r²SCAN run on MgSc3Au2 (Pmc21), In substituting for Mg, 1 in 4 finished: density of states within about 0.4 eV of the Fermi energy = 0.608 states/eV per atom